Simulation summary

- Ba$_3$SrCa$_4$Sn$_4$ (Pm): PET-OMat-S (machine-learned potential) formation energy -0.68 eV/atom
- In$_2$Te (C2/m): MS-PBEl (remark: doubtful: it includes the strain energy of another functional's geometry) formation energy -0.15 eV/atom [experimental value: In2Te (phase not stated): formation enthalpy -19 kcal/mol (298 K)]
- CuAuS$_2$F$_2$ (P2/c), 2/2 SL: HSE06+D3(BJ) (remark: doubtful: it relaxed to a cell whose proportions differ from the given one's by over 8%) formation energy -0.54 eV/atom
- TiCo$_2$Cu (P4/mmm): TM (remark: doubtful: it includes the strain energy of another functional's geometry) formation energy -0.20 eV/atom
- MnPdAl$_2$ (P4/mmm): RPA@PBEsol (remark: doubtful: it includes the strain energy of another functional's geometry) formation energy -0.57 eV/atom
- Sn$_4$S$_2$Se$_5$Te (P3m1): DFT (LDA) (remark: doubtful: it includes the strain energy of another functional's geometry) formation energy -0.35 eV/atom
- InBiTeSe (R$\bar{3}$m), 2/2 SL: DFT-HSE06 formation energy -0.33 eV/atom
- LaScAl$_2$O$_6$ (P4/mmm), 1/1 SL: DFT (LDA) (remark: doubtful: it includes the strain energy of another functional's geometry) formation energy -3.48 eV/atom
- Ta$_2$WFe (P4/mmm): DFT (LDA) formation energy -0.13 eV/atom
- Ba4Mg3Cd (Im-3m): DFT-HSE06 formation energy -0.13 eV/atom
- Ta$_4$CoNi (Cmmm), 2/2 SL: DFT-r2SCAN formation energy -0.21 eV/atom
- TiCoCu (Cmcm): DFT-PBEsol formation energy -0.28 eV/atom
- Hf$_3$Zr$_3$CN (P3), 1/1 SL: r²SCAN+rVV10 (remark: doubtful: it includes the strain energy of another functional's geometry) formation energy -0.81 eV/atom
- Fe$_2$RbSe$_2$ (I4/mmm): DFT-PBEsol formation energy -0.48 eV/atom
- Co$_8$NiPd (Pmmm), 1/1 SL: DFT-PBEsol formation energy 0.04 eV/atom
- Fe$_6$RuIr (P$\bar{6}$m2), 1/1 SL: TM (remark: doubtful: it includes the strain energy of another functional's geometry) formation energy 0.11 eV/atom
- IrRuO$_4$ (P2$_1$), 2/2 SL: DFT-PBEsol formation energy -0.98 eV/atom
- Sc$_4$Cu$_2$ZnAl (R$\bar{3}$m): r²SCAN+SOC (remark: doubtful: it includes the strain energy of another functional's geometry) formation energy -0.36 eV/atom
- AlGaSe$_3$ (Pmm2), 1/1 SL: DFT-PBEsol formation energy -0.67 eV/atom
- ZnSnSb$_2$ (zinc tin antimonide) (I$\bar{4}$2d): DFT-PBEsol formation energy -0.02 eV/atom
- VW2Si3C6 (P3m1): DFT-r2SCAN formation energy 0.11 eV/atom
- Hf2CrCd (P4/mmm): RPA@r²SCAN formation energy 0.02 eV/atom
- VFeNiPt (P4/mmm), 2 + 2 superlattice: DFT-PBEsol (remark: doubtful) formation energy -0.27 eV/atom
- Cu$_3$Sn (P6$_3$/mmc): SCAN+rVV10 (remark: doubtful: it includes the strain energy of another functional's geometry) formation energy 0.00 eV/atom [experimental value: Cu3Sn (ε): formation enthalpy -30 kJ/mol]
- CuCNSe (R3m): DFT-HSE06 formation energy 0.20 eV/atom
- Hf$_3$Pt$_2$Ni (P2$_1$/m): DFT-r2SCAN formation energy -0.96 eV/atom
- SnZnTeSe (P3m1): DFT-HSE06 (remark: doubtful: it includes the strain energy of another functional's geometry) formation energy -0.35 eV/atom
- MnFeCo$_2$Ge$_2$ (P2$_1$/c), 2/2 SL: DFT-r2SCAN formation energy -0.13 eV/atom
- BaSrSb4 (Pm), 1 + 1 superlattice: DFT-HSE06 (remark: doubtful: it includes the strain energy of another functional's geometry) formation energy -0.80 eV/atom
- IrSn$_2$ (Fm$\bar{3}$m): mBEEF formation energy -0.37 eV/atom
- Y$_4$AlGaSn$_4$ (Pmmm), 1/1 SL: MS0 (remark: doubtful: it includes the strain energy of another functional's geometry) formation energy -0.70 eV/atom
- CuHg2BSe4 (I-4): DFT-r2SCAN formation energy -0.20 eV/atom